Calculated properties

HSE06 hybrid DFT gives the complex formed by a substitutional C impurity at the P site and a substitutional Cd impurity at the In site in zinc-blende InP (remark: C_P–Cd_In can rearrange into a lower defect) a transition level above valence band (-1/-2) of 0.52 eV and a transition level below conduction band (-1/-2) of 0.83 eV. HSE06 hybrid DFT gives a substitutional F impurity at the O site in Ra$_{2}$B$_{5}$O$_{9}$I (Pnn2, no. 34) (Wyckoff position 4c at (0.06, 0.28, 0.42)) a transition level above valence band (+1/0) of 4.70 eV, a transition level below conduction band (+1/0) of 0.65 eV, a transition level above valence band (0/-1) of 5.16 eV and a transition level below conduction band (0/-1) of 0.19 eV. HSE06 hybrid DFT predicts that a missing Zn atom in ZnAlAsSe (R3m, no. 160) (remark: further charges may be stable) has a transition level above valence band (-1/-2) of 1.12 eV and a transition level below conduction band (-1/-2) of 1.30 eV. r2SCAN with HSE06 band edges gives a Ta antisite on the Ca site in Ca$_{4}$Ta$_{2}$O$_{9}$ (P2$_{1}$/c, no. 14) (2d position, fractional coordinates 0.5, 0, 0.5) (remark: further charges may be stable) a transition level above valence band (+3/+2) of 4.69 eV, a transition level below conduction band (+3/+2) of 0.88 eV, a transition level above valence band (+2/+1) of 4.86 eV, a transition level below conduction band (+2/+1) of 0.72 eV, a transition level above valence band (+1/0) of 4.97 eV and a transition level below conduction band (+1/0) of 0.61 eV.